First-principles data

When the reaction Ru(dmpd)2* + O* → Ru(CH3C(CH2)CHC(CH2)CH2)(dmpd)* + OH* on Ru(10-15) (dmpd: 2,4-dimethylpentadienyl) is calculated with RPBE//rev-vdW-DF2 (remark: a much lower path may exist), the activation barrier from the separately adsorbed reactants is 2.35 eV.
We ran r2SCAN on a vacancy on the Zn sublattice (V$_{\mathrm{Zn}}$) in zinc-blende ZnS (energetically preferred configuration in each charge state) (remark: not checked against measurements) and found that its transition level above valence band (0/-2) is 0.38 eV, its pressure coefficient of the transition level's height above the valence band (0/-2) is -30 meV/GPa and its pressure coefficient of the transition level's depth below the conduction band (0/-2) is 88 meV/GPa.
When a Ga atom (bonded to 5 O; 3.88 Å from the defect) at interstitial H (charge +1; as a hydroxyl; nearest metals Ga at 2.4 Å, Ga at 2.5 Å, Ga at 2.6 Å, Ga at 2.7 Å and Ga at 3.2 Å) in a-Ga$_2$O$_3$ is calculated with HSE06 on r2SCAN geometries (remark: such values missed their lab check; a learned potential made the glass), the quadrupole coupling C_Q of ⁷¹Ga is -24.7 MHz.
When the reaction BH2* → BH* + H* (decomposition of an adsorbed fragment; the group's H moves to a surface Si atom that is three or more bonds from its site, and its B atom bonds to a surface Si atom that is bonded to its site) at the two atoms of one dimer (Si-BH2 and Si-H) on otherwise clean Si(001)-2×1, with one C atom in the nearest like top site that isn't bonded to the site (2.36 nm² cell) is calculated with rev-vdW-DF2//r2SCAN+rVV10 (remark: not checked against measurements; the reference surface relaxed to a lower form; the surface rearranged as it relaxed), the reaction energy is 0.45 eV and the reaction energy (to the product, at the best site found) is -0.66 eV.
When the reaction [C6H6N]* + Mo(CO)6 → [C6H6N]Mo(CO)5* + CO at a full inhibitor layer of aniline (bound by aniline + OH* → C6H6N* + H2O; 4.5 per nm²), less one molecule per cell, on amorphous Al2O3 with 7.2 OH per nm² (1.11 nm² cell) is calculated with HSE06-D3(BJ)//r2SCAN+rVV10 (remark: not checked against measurements; one patch of a glass that a learned potential made; the slab has a lower form), the transition-state energy (relative to the separated reactants) is 1.23 eV, the activation barrier (from the adsorbed state) is 1.80 eV, the reaction energy (from the separated reactants to the adsorbed products) is 0.49 eV and the reaction energy (from the separated reactants to the separated products) is 0.50 eV.
We ran ωB97X-D3(BJ) on the transition state for the gas-phase ligand-exchange reaction Pt(CH3)2(CO)2 + AlCl3 → Pt(CH3)Cl(CO)2 + Al(CH3)Cl2 (on the singlet potential energy surface) and found that its magnitude of the imaginary frequency is 123 cm-1 and its total Hirshfeld charge on the first reactant's atoms is 0.34 e.
When adsorption system of O$_3$ on hydroxylated Y$_2$O$_3$(111) (bixbyite), 3.1 bridging OH nm^-2 (molecularly adsorbed at 0.52 per nm²) is calculated with r2SCAN+rVV10 (remark: the gap nearly closes, so it's sensitive to the cell and method), the net Bader charge on the adsorbate is -0.89 e, the vacuum level shift on adsorption is 0.33 eV and the magnitude of the adsorbate's Hirshfeld spin moment is 0.94 μB.
When the reaction [CH2O]* + HfCp2Me2 → Me* + [CH2O]Hf(C5H5)2Me* (HfCp2Me2 = bis(cyclopentadienyl)dimethylhafnium) at a full inhibitor layer of trimethoxy(propyl)silane (bound by Si(nPr)(OMe)3 → SiC5H13O2* + CH2O* + ½ H2; 2.0 per nm²) on bare W(110) slab (surface cell area 1.48 nm²) is calculated with rev-vdW-DF2//r2SCAN+rVV10 (remark: not checked against measurements), the reaction energy (from the separated reactants to the adsorbed products) is 0.65 eV.
When an ordered monolayer of the phosphonic acid C12H27O3P (R-PO(OH)2 → RPO3* + H2, R = dodecyl) on unmodified copper (100) (areal density 4.51 nm⁻², 2-molecule supercell) is calculated with rev-vdW-DF2 (remark: this kind of calculation missed its lab check), the monolayer thickness (from the uncoated surface's top atom to the molecules', not counting H) is 15.2 Å.
We ran ωB97M-V//ωB97X-D3(BJ) on O$_2$CH elimination from gaseous GeCl$_3$(O$_2$CH)⁺ yielding GeCl$_3$⁺ (remark: not checked against measurements) and found that its dissociation energy at 0 K is 1.86 eV.
We ran HSE06 on r2SCAN+rVV10 geometries on an unsupported (010) nanosheet comprising 6 cationic layers of m-HfO$_2$ (P21/c) (after adsorption of 4 H$_2$O per 26 Å² on each of the two surfaces) (remark: not checked against measurements; some molecules are loosely bound and turn easily; sensitive to the arrangement of H; the k-mesh can miss a band edge) and found that its electron affinity (from the bulk band edge, mean of both faces) is 0.71 eV.
When the aqueous cleavage of the Sn-O bond of Sn(OH)3-OZn(OH)(H2O)2 (a cluster model of an oxide of In, Ga, Zn or Sn, such as IGZO or ITO) by HF with H3O⁺ (3 further explicit waters, etchant at 1 mol/L, its parts already together, a path on which the metal first binds the new group) is calculated with ωB97M-V/C-PCM//B3LYP-D4 (remark: this method missed its lab check; in ωB97M-V/SMD it lies below a neighboring minimum, so is no barrier from that side; includes the metal's uptake of water; the metal may hold too few waters; forms with a further bridge, which can be much lower, were left out), the Gibbs energy of the third transition state relative to the separated reactants (Sn-O breaks, 25 °C) is -167.5 kJ/mol.
When a Zn dopant on a Sn site (Zn$_{\mathrm{Sn}}$) in tetragonal rutile SnO$_2$ (q = -2, defect density 1×10²⁰ cm⁻³, without phonon-carrier scattering) is calculated with HSE06 (partly with r2SCAN force constants) + T-matrix and Boltzmann transport (remark: the same calculation in r2SCAN missed its lab check on dopants that give free carriers; the defect's scattering is probably a little low; the change in the bonds probably reaches beyond the atoms calculated), the mean phonon-defect scattering rate (1.5 THz) is 0.81 ns⁻¹, the mean phonon-defect scattering rate (2 THz) is 2.5 ns⁻¹, the mean phonon-defect scattering rate (3 THz) is 16 ns⁻¹, the mean phonon-defect scattering rate (4 THz) is 36 ns⁻¹, the mean phonon-defect scattering rate (6 THz) is 59 ns⁻¹ and the mean phonon-defect scattering rate (8 THz) is 84 ns⁻¹.
We ran HSE06 on r2SCAN geometries on an In atom (bonded to 5 O; to 6 O without the defect; 2.47 Å from the defect) at an O vacancy holding one H (charge +1; as H on metal; the missing O was bonded to 3 In and 1 Zn; nearest metals Zn at 1.8 Å, In at 2.1 Å, In at 2.4 Å, In at 2.5 Å and Ga at 3.6 Å) in a-InGaZnO$_4$ (remark: such values missed their lab check, which had only other elements; a learned potential made the glass) and found that its quadrupole coupling C_Q of ¹¹⁵In is -207 MHz.
When the reaction H2(g) + F* → H* + HF(g) (exchange with a surface group; the two bonds swap partners) at a surface Si atom on F/Si(111) (1.15 nm² supercell) is calculated with HSE06-D3(BJ)//r2SCAN+rVV10 with a ωB97M-V cluster correction (remark: not checked against measurements), the activation barrier (from the adsorbed state) is 2.32 eV, the transition-state energy (relative to the separated reactants) is 2.27 eV and the reverse barrier (from the adsorbed products) is 1.61 eV.
When the reaction Si-CH3 + NH3 → Si-NH2 + CH4 of one molecule with one Si-CH3 bond in hydrogenated amorphous silicon carbonitride (a-SiCN:H, 39 at.% H, Si$_{36}$N$_{22}$C$_{28}$H$_{54}$ cell) (at one 1.85 Å bond picked for a low product, with the attacked Si bonded to 2 N and 2 C, and the leaving C to 3 H and 1 Si at angles of 108°, 110° and 114° to the bond, at the transition state) is calculated with r2SCAN+rVV10 (remark: the glass is a bond-switching model), the imaginary wavenumber with the rest of the glass held still is 1298 cm-1, the distance from the attacked Si to the leaving C is 2.39 Å, the distance from the attacked Si to the molecule's N is 1.83 Å, the distance from the molecule's N to the transferred H is 1.18 Å and the distance from the leaving C to the transferred H is 1.49 Å.
We ran scalar-relativistic LDA on the isolated neutral Pt–Au diatomic system (lowest electronic state found, relative to the separated-atom limit) (remark: not checked against measurements) and found that its interaction energy (1 Å apart) is 340.3 eV and its interaction energy (1.1 Å apart) is 213.5 eV.
When the reaction Rh(acac)(cod)(g) → Rh(s) + CH2CO(g) + 5 C2H2(g) + CO(g) + 7/2 H2(g) (acac: acetylacetonate, cod: 1,5-cyclooctadiene) is calculated with CCSD(T) with measured sublimation enthalpies, the reaction enthalpy at 298 K is 13.13 eV.
When the gas-phase reaction Zr(tBu)(NMe2)3 → Zr(NMe2)3 + tBu is calculated with a collision-limit estimate on PBE0-D3(BJ) (remark: not checked against measurements), the log10 of an upper bound on the high-pressure rate constant in s⁻¹ (200 °C) is -6.3, the log10 of an upper bound on the high-pressure rate constant in s⁻¹ (300 °C) is -1.7 and the log10 of an upper bound on the high-pressure rate constant in s⁻¹ (400 °C) is 1.6.
When an As dopant on a N site (As$_{\mathrm{N}}$) in wurtzite GaN (P6$_3$mc, #186) is calculated with G0W0@r2SCAN + r2SCAN relaxation energies (remark: the host's gap may be too narrow; not converged with the cell's size; not checked against measurements), the transition level above valence band (+1/0) is 0.68 eV. Experiment gives GaN (P63mc) a defect level above the valence band of 0.6 eV (for As, donor-like state, approximate value).
We ran RPBE//rev-vdW-DF2 on N$_2$H$_4$* on (CH$_3$)$_3$CN-precovered Mo(110), 2.9 (CH$_3$)$_3$CN nm⁻² (supercell area of 1.75 nm²) (remark: the same calculation in rev-vdW-DF2 missed its lab check on clean surfaces) and found that its adsorption energy (negative if bound) is 0.31 eV.
We ran r2SCAN on r2SCAN+rVV10 geometries on an unsupported (101) nanosheet comprising 6 cationic layers of t-ZrO$_2$ (P42/nmc) (indexed on a 3.6 × 3.6 × 5.2 Å cell, bare, doped with 1 Si for Zr per 45 Å² cell, dopants in the middle layers) (remark: not checked against measurements) and found that its solution energy (taking up α-cristobalite and giving off monoclinic ZrO2) is 0.965 eV per Si and its magnitude of the change on doping in the vacuum-level step is 0.09 eV.
We ran rev-vdW-DF2//r2SCAN+rVV10 on the reaction Mo(cht)(CO)3 → Mo(cht)(CO)2* + CO (Mo(cht)(CO)3 = tricarbonyl(cycloheptatriene)molybdenum) on OH/NH-covered β-Si$_3$N$_4$(0001), with 6.0 OH nm⁻² and 6.0 NH nm⁻² (surface cell area 1.50 nm²) (remark: not checked against measurements; the slab has a lower form) and found that its reaction energy (from the separated reactants to the adsorbed products) is 0.58 eV, its reaction energy (from the separated reactants to the separated products) is 0.74 eV and its desorption energy of the gaseous product is 0.16 eV.
We ran HSE06 on r2SCAN geometries on an O atom (bonded to 2 In and 1 Ga; 3.83 Å from the defect) at interstitial H (charge -1; as H on metal; nearest metals Ga at 1.6 Å, In at 1.9 Å, Ga at 2.7 Å, In at 2.9 Å and Ga at 3.0 Å) in amorphous In-Ga oxide (In:Ga = 1:1) (remark: such values missed their lab check; a learned potential made the glass; usually not the lowest form at this charge) and found that its quadrupole coupling C_Q of ¹⁷O is 5.59 MHz.